{"compound": "a 2-atom Pd cluster on α-cristobalite SiO2(101) with 4.9 F per nm²", "system": "lowest flat-lying form", "method": "r²SCAN+rVV10", "smallest Pd-Pd separation within the cluster [Å]": 2.75, "d_min to surface O [Å]": 2.25, "Q_Bader of the cluster [e]": 0.12, "ms of the cluster (Hirshfeld, net) [Bohr magnetons]": 0.0, "adhesion energy relative to the free cluster frozen in its supported geometry (positive = bound) [eV]": 1.33}
{"compound": "Pd ad-cluster of 6 atoms on Al(111)", "system": "lowest in energy among the flat-lying isomers", "method": "r²SCAN+rVV10", "smallest Pd-Pd separation within the cluster [Å]": 2.80, "d_min to surface Al [Å]": 2.41, "ms of the cluster (Hirshfeld, net) [Bohr magnetons]": 0.0, "adhesion energy relative to the free cluster frozen in its supported geometry (positive = bound) [eV]": 19.69}